Calculated properties

We ran r²SCAN on an O vacancy with added NH near the interface of SiO2 on Si(001) (model 2) (0.2 Å into the amorphous SiO2 from interface 1) (remark: one site in one model; not checked against measurements) and found that its passivation reaction energy (negative if exothermic) exchanging atoms with N2 molecules and H2 molecules at a Fermi level at mid-gap of Si is -2.91 eV and its reaction energy for defect + NH3 → passivated defect + H2 (negative if exothermic), Fermi level at midgap of Si is -1.92 eV.